Simulation summary

Crystal	Space group	System	Theory	Remark	Formation energy [eV per atom]
intermetallic KYCu10	P6/mmm	-	WC	doubtful: it includes the strain energy of another functional's geometry	0.03
ordered Ta0.5Nb0.5C	C2/m	C2/m order	GGA-PBE	-	-0.65
indium gallium phosphide (InGa5P6)	R3	-	PBEsol+D3	doubtful: it includes the strain energy of another functional's geometry	-0.35
strontium ruthenium tin oxide (Sr2RuSnO6)	P4/mmm	-	GGA-PBE	-	-1.95